First-principles data

rhombohedral LaRh2IrGa4 (R-3m) by r2SCAN => product of resistivity and electron mean free path along the least favourable axis 70.3 ×10⁻¹⁶ Ω m²
CaLaBi (I4/mmm) by r²SCAN+rVV10 => product of resistivity and electron mean free path along the least favourable axis 226 ×10⁻¹⁶ Ω m²
hexagonal Y6RhGa2 (P-62m) by r2SCAN => product of resistivity and electron mean free path along the least favourable axis 72.2 ×10⁻¹⁶ Ω m²
orthorhombic BaSrCuSi3 (Fmmm) by r2SCAN => product of resistivity and electron mean free path along the least favourable axis 189 ×10⁻¹⁶ Ω m²
hexagonal VS (P-6m2) by r2SCAN => product of resistivity and electron mean free path along the least favourable axis 14.3 ×10⁻¹⁶ Ω m²
hexagonal Ba2Zn2SnSi (P-6m2) by r2SCAN => product of resistivity and electron mean free path along the least favourable axis 142 ×10⁻¹⁶ Ω m²
tetragonal Ca2BiSb2 (P4/mbm) by r²SCAN+rVV10 => product of resistivity and electron mean free path along the least favourable axis 29.4 ×10⁻¹⁶ Ω m²
Ca2Ag3Al5 (P-4m2) by r2SCAN => product of resistivity and electron mean free path along the least favourable axis 20.5 ×10⁻¹⁶ Ω m²